First-principles data

| crystal | space group | system | theory | remark | result |
|---|---|---|---|---|---|
| Ru interstitial in a-Zr2Al2O7 | - | charge state -1, averaged over the lowest-energy site in each cell | r²SCAN | a learned potential made the glass | q_Bader(Ru) -0.24 e; net magnetic moment (spin) 1 μB |
| gas-phase silylation ScCp2Cl + SiH4 → Sc(SiH3)Cp2 + HCl | - | - | ωB97M-V//ωB97X-D3(BJ) | not checked against measurements; the saddle lies below the separated products | activation enthalpy ΔH‡ at 298 K for the singlet pathway from isolated reactants 157.7 kJ mol⁻¹ |
| SiO2 on a 4H-SiC(11-20) substrate | - | Si atom (bonded to 4 O at 1.58 to 1.62 Å; 3.8 Å from the defect's centre; 3.3 Å into the amorphous SiO2 from the interface) at interstitial C (charge +2; 3.9 Å into the amorphous SiO2 from the interface) in a stack | PBEsol ΔSCF on HSE06 geometries | atoms' shifts narrowly missed their lab check; one small model of the interface; includes a wider rearrangement of the stack; not converged with the cell's size; the frozen core made Si's shifts 12% too large in test molecules; includes this model's interface dipole | Si 2p core-level shift relative to the mean binding energy inside defect-free 4H-SiC 2.46 eV; ΔE_init(Si 2p) relative to the mean binding energy inside defect-free 4H-SiC 1.01 eV; core-hole relaxation contribution to the Si 2p chemical shift vs. the defect-free 4H-SiC interior average 1.45 eV |
| CuAl2 | I4/mcm | Cl diffusing interstitially, highest-energy transition state of 3D migration, Cl with 2 Al and 2 Cu neighbors, host Al off-site | r²SCAN | - | shortest chlorine-aluminum distance 2.22 Å; shortest chlorine-copper distance 2.34 Å; off-centre distance of chlorine from the closest ideal aluminum site (vacated) 1.43 Å; Cl jump distance 4.24 Å |
| protolytic elimination of H2 from IrH(CO)4 + CH3OH to form Ir(CH3O)(CO)4 in the gas phase | - | - | r2SCAN-D4//ωB97X-D3(BJ) | the same calculation in ωB97M-V missed its lab check on transition metals' reaction enthalpies | reaction enthalpy ΔHr (298 K) 93.3 kJ mol⁻¹ |
| threefold-coordinated Si atom with one dangling bond and three Si neighbours, near the interface between HfSiO4 and Si(001) | - | 0.6 Å into the Si from interface 1, the upper (001) face of Si against HfSiO4, total charge 0, reaction: Si• + H2O → Si-OH + H | RPBE | one path at one site in one model; the released atom ends up bonded, not free; an end point may not be fully relaxed; more than one step, with one saddle converged; the path dips below its start; the reactants have a lower arrangement; not checked against measurements | forward reaction barrier 0.47 eV |
| alpha-Al2O3 | R-3c | Ga on Al's site, in its lowest form at each charge | HSE06 | the supercell may bias an open shell's anisotropy; not checked against measurements | Fermi level above EV at which the stable charge state changes between +1 and 0, for a hydrostatic volume change of -1.5% 0.127 eV; Fermi level above EV at which the stable charge state changes between +1 and 0, for a hydrostatic volume change of +1.5% 0.203 eV; defect level E(+1/0) − Ev, (001) biaxial strain of -2% 0.006 eV; defect level E(+1/0) − Ev, (001) biaxial strain of +2% 0.132 eV; thermodynamic transition level (+1/0) relative to the valence band maximum, uniaxial stress along [100] giving -1% strain, energetically preferred orientation 0.138 eV; thermodynamic transition level (+1/0) relative to the valence band maximum, uniaxial stress along [100] giving +1% strain, energetically preferred orientation 0.165 eV |
| gas-phase reaction PhEt → cyclo[C(CH2)CHCHCHCHCH] + CH3 | - | PhEt: ethylbenzene | optB88-vdW//PBE0-D3(BJ) | - | heat of reaction, ΔH, at 298 K 305.6 kJ mol⁻¹ |
| amorphous Si3N4 surface with 4.3 NH2 and 4.3 NH groups per nm² | - | surface N atom (bonded to N and 2 Si; 4.0 Å below the adsorbate-free surface's top heavy atom) beside reacted XeF2 (split into Xe (with no bond to the surface) and 2 × F (on Si)), areal coverage of 0.86 per square nanometer | r2SCAN on r2SCAN+rVV10 geometries | one small patch, and a learned potential made the glass; the surface is metastable, as it has a lower form; other products may be lower | atoms-in-molecules (AIM) charge on N in the ground state -1.53 e; net Bader charge of the core-ionized nitrogen atom, core-hole charge included -1.24 e |
| amorphous InGaZnO4 (cooled at 270 K/ps) | - | Zn atom (bonded to 4 O; 3.88 Å from the defect) at an O vacancy holding two H (charge +2; as one H on metal and a hydroxyl; the missing O was bonded to 2 In, 1 Ga and 1 Zn; nearest metals Ga at 1.7 Å, Zn at 2.2 Å, In at 2.3 Å, In at 2.3 Å and In at 3.7 Å) | r²SCAN | such values missed their lab check; a learned potential made the glass | ⁶⁷Zn quadrupolar coupling constant C_Q 26.5 MHz; quadrupolar asymmetry 0.34 |
| an isolated pair of neutral Ni and Pb atoms | - | lowest electronic state found | scalar-relativistic r2SCAN | - | HOMO energy at 0.8 Å -5.77 eV; HOMO energy at 0.9 Å -5.22 eV; HOMO energy at 1 Å -5.18 eV; HOMO energy at 1.1 Å -5.45 eV; HOMO energy at 1.2 Å -5.03 eV; HOMO energy at 1.3 Å -4.58 eV |
| hexagonal Ti5Si3 | - | cell and coordinates from the r²SCAN meta-GGA | r2SCAN + Boltzmann transport with a constant mean free path | this method missed its lab check; the bands' parts of the mean Hall coefficient nearly cancel, so unequal scattering could change even its sign | initial slope dρ_H/dB of the ordinary Hall resistivity for B ∥ a at 295 K (negative if electron-like) 0.164 ×10⁻¹⁰ m³/C; RH (ordinary, B → 0, B ∥ c, T = 295 K, negative if electron-like) 1.48 ×10⁻¹⁰ m³/C; orientation-averaged normal Hall coefficient at 295 K (low field, negative for n-type conduction) 0.603 ×10⁻¹⁰ m³/C |
| amorphous SiO2 surface with an OH density of 4.1 nm⁻² | - | reaction O-H* + Ru(acac)3 → O-Ru(acac)2* + Hacac (Ru(acac)3 = tris(acetylacetonato)ruthenium) at a full inhibitor layer of bis(dimethylamino)dimethylsilane (bound by SiMe2(NMe2)2 + H* → SiC4H12N* + C2H7N; 2.1 per nm²), slab cell with a surface area of 1.45 nm² | r2SCAN+rVV10 | not checked against measurements; crowded by its periodic images; one patch of a glass that a learned potential made; the slab has a lower form | barrier height measured from the adsorbed state 3.14 eV |
| Ni3Si | Pm-3m | Ni-rich by 0.2 at.% | PBEsol + transition-state theory with r2SCAN vibrations | the same calculation in r2SCAN missed its lab check on diffusion in compounds | Ea of the net-transport (non-tracer) diffusivity of Ni at 300 °C 3.04 eV; log10 D_Ni (cm²/s) at 100 °C, net transport, not tracer -40.8; log10 D_Ni (cm²/s) at 300 °C, net transport, not tracer -26.5; log10 D_Ni (cm²/s) at 400 °C, net transport, not tracer -22.5 |
| CF2 adsorbed on Si(111), with one CH3 on each top Si atom | - | coverage 0.87 per nm², intact | r2SCAN+rVV10 | at best metastable, as a reacted form is lower in r2SCAN+rVV10 | Bader charge on the adsorbate (net, positive for electron loss) -0.02 e; adsorption-induced vacuum level shift -0.02 eV |
| reaction Ru(acac)* + O* → Ru(CH3C(O)CHC(CH2)O)* + OH* on Ru(10-15) | - | acac: acetylacetonate | optB88-vdW//rev-vdW-DF2 | the same calculation in rev-vdW-DF2 missed its lab check | transition-state energy relative to the separately adsorbed reactants 1.51 eV |
| SiH2OC(CH3)(CHC(CH3)(O))(a) → SiHOC(CH3)(CHC(CH3)(O))(a) + H(a) on CoSi2 (110) with Co/Si termination | - | - | optB88-vdW//rev-vdW-DF2 | not checked against measurements | reaction energy for separately adsorbed reactants and products 0.13 eV |
| rutile TiO2 with 2 Al for Ti and 1 O vacancy in 16 formula units | - | lowest arrangement found, (110) film at +1% biaxial strain, space group Cm, the ideal rutile cell's axes a ≤ b | PBEsol | not checked against measurements; the rutile cell can't hold a distortion that may lower it; for one orientation of the dopants | unit-cell edge length a 4.590 Å; b-axis length 4.590 Å; unit cell parameter c 2.962 Å; volume per f.u. 31.21 Å³; largest departure of a unit-cell angle from 90° 0.2 ° |
| gas-phase reaction of RhCl(PF3)2 with HCl giving the oxidative-addition product RhHCl2(PF3)2 | - | - | transition-state theory with Eckart tunneling on CCSD(T)//ωB97X-D3(BJ) | the same calculation in ωB97M-V missed its lab check on rates; overstated, as the saddle lies below the reactants; may be far slower at low pressure; its basis overbinds saddles with such heavy atoms, so the barrier is probably too low | log10 of the high-pressure-limit rate constant (cm³ molecule⁻¹ s⁻¹) at 100 °C -12.2; log10 of the high-pressure-limit rate constant (cm³ molecule⁻¹ s⁻¹) at 200 °C -12.4; log10 of the high-pressure-limit rate constant (cm³ molecule⁻¹ s⁻¹) at 300 °C -12.5; log10 of the high-pressure-limit rate constant (cm³ molecule⁻¹ s⁻¹) at 400 °C -12.5 |
| dissociative electron ionisation of an isolated AlFBr molecule into AlF⁺, atomic bromine and 2 outgoing electrons | - | - | B2GP-PLYP-D3(BJ)//ωB97X-D3(BJ) | not checked against measurements | 0 K thermochemical threshold energy 11.81 eV |
| reaction Cu(dmap)* → Cu(CH3N(CH3)CH2C(CH3)O)* + H* on Cu(111) | - | dmap: 1-dimethylamino-2-propoxide | harmonic transition-state theory on r2SCAN+rVV10//rev-vdW-DF2 | the same calculation in rev-vdW-DF2 missed its lab check on barriers; the barrier may be too low, as DFT didn't follow the whole path | log10 of the forward rate coefficient in s⁻¹ at 200 °C 0.8; log10 of the forward rate coefficient in s⁻¹ at 300 °C 3.1; log10 of the forward rate coefficient in s⁻¹ at 400 °C 4.8; log10 kb (s⁻¹ per site, unit coverages) at 300 °C 4.4 |
| gas-phase reaction MgCl(NMe2) → MgCl + NMe2 | - | - | PBE0-D3(BJ) | - | r(Mg-N), leaving ligand, reactant geometry 1.882 Å; total Wiberg-Mayer bond order to the leaving ligand 0.39; inverse compliance constant of the breaking bond 280 N/m; net charge on the dissociating ligand in the undissociated reactant from Bader analysis -0.83 e; electronic dissociation energy with fragments kept at their geometries in the reactant 265 kJ mol⁻¹ |
| CoZn13 | C2/m | structure relaxed with r2SCAN, axes chosen so that a > b > c | LAK + Boltzmann transport with a constant mean free path | the same calculation in r2SCAN missed its lab check | orientation-averaged normal Hall coefficient at 295 K (low field, negative for n-type conduction) 2.68 ×10⁻¹⁰ m³/C |
| dissociative electron attachment to gas-phase MgCl(NCO) yielding Mg(NCO)⁻ + Cl | - | - | PBE0-D3(BJ)//ωB97X-D3(BJ) | not checked against measurements | 0 K thermochemical threshold energy 3.05 eV |
| amorphous oxide of In and Zn in the atomic ratio 1:3 | - | O atom (neighbours Zn at 2.01 Å (which has 3 O), Zn at 2.07 Å (4 O), Zn at 2.15 Å (4 O), In at 2.16 Å (5 O); 1.75 Å from the defect) at an O vacancy holding one H (charge +1; as H on metal; the missing O was bonded to 1 In and 3 Zn; nearest metals Zn at 1.7 Å, In at 2.1 Å, Zn at 2.2 Å, Zn at 2.5 Å and Zn at 3.1 Å) | HSE06 ΔSCF on r2SCAN geometries | not checked against measurements; a learned potential made the glass; without the cell's charged background, about 0.2 eV higher per unit of positive charge | XPS chemical shift ΔEb of the O 1s level relative to its mean in the defect-free film 0.36 eV |
| the reaction MoCl5* → MoCl4* + Cl* on Mo(110) precovered with 7.1 CH3 per nm² | - | 1.12 nm² cell | harmonic transition-state theory on optB88-vdW//rev-vdW-DF2 | the same calculation in rev-vdW-DF2 missed its lab check on clean surfaces' barriers; the layer rearranges into a higher form than its reference, and a lower one may exist; may be too fast, as any rise to the separated fragments isn't counted | log10 of the forward rate coefficient in s⁻¹ at 200 °C 7.6; log10 of the forward rate coefficient in s⁻¹ at 300 °C 8.5; log10 of the forward rate coefficient in s⁻¹ at 400 °C 9.1; log10 of the reactive sticking coefficient at 300 °C, neglecting site blocking by the layer 0.0 |
| monoclinic HfO2 | - | pair made of H at an interstitial site and a La dopant on a Hf site (H_i–La_Hf), spin state with total moment 0 μB for defect charge 0 and 1 μB for defect charge -1 | r²SCAN | one charge is never the lowest (negative U); one charge would lose its carrier to a band; such values missed their lab check | relaxation energy in charge state 0, from the equilibrium geometry of charge state -1 0.80 eV; Huang–Rhys factor in charge state 0, starting from the geometry of charge state -1 19; accepting-mode phonon energy ħΩ for charge state 0, along the 0/-1 configuration coordinate 34 meV; accepting-mode phonon energy ħΩ for charge state -1, along the 0/-1 configuration coordinate 24 meV |
| reaction Mo((CH3)3CN)2(N(CH3)2)2(NH)* + H* → Mo((CH3)3CN)2(N(CH3)2)(NH)* + HN(CH3)2* on Mo/N-terminated β-Mo2N(001) | - | - | rev-vdW-DF2 | this method missed its lab check | transition-state energy relative to the separately adsorbed reactants 1.62 eV |
| ullmannite-type PdSbS | P2_13 | cell and coordinates from the r²SCAN meta-GGA | r2SCAN + Boltzmann transport with a constant mean free path | this method missed its lab check; the mean Hall coefficient's sign depends on the scattering that is assumed | ordinary RH (295 K, B → 0) 8.06 ×10⁻¹⁰ m³/C |
| amorphous In-Ga-Zn oxide (In:Ga:Zn = 2:1:1) | - | In atom (bonded to 6 O; 3.04 Å from the defect) at interstitial H (charge -1; as a hydroxyl; nearest metals Ga at 2.4 Å, In at 2.5 Å, In at 2.6 Å, Zn at 2.7 Å and In at 3.0 Å) | r²SCAN | such values missed their lab check, which had only other elements; a learned potential made the glass; it may ionize in a larger cell; metals trap two of the electrons, and in HSE06 such forms are almost never as stable as charge +1 | ¹¹⁵In quadrupole coupling C_Q (eQV_zz/h) 192 MHz; quadrupolar asymmetry 0.64 |
| CaAuIn | Pnma | r2SCAN structure, axes b < a < c | PBEsol + Boltzmann transport with a constant mean free path | the same calculation in r2SCAN missed its lab check | initial slope dρ_H/dB of the ordinary Hall resistivity for B ∥ a at 295 K (negative if electron-like) 1.08 ×10⁻¹⁰ m³/C; ordinary Hall coefficient R0 at 295 K in a weak field parallel to b (negative for electron-like carriers) -4.36 ×10⁻¹⁰ m³/C; RH (ordinary, B → 0, B ∥ c, T = 295 K, negative if electron-like) -2.57 ×10⁻¹⁰ m³/C; orientation-averaged normal Hall coefficient at 295 K (low field, negative for n-type conduction) -1.95 ×10⁻¹⁰ m³/C |
| gaseous AlMe2F | - | name: fluorodimethylaluminium | ωB97M-V without VV10//ωB97X-D3(BJ) | - | permanent dipole moment 1.91 D |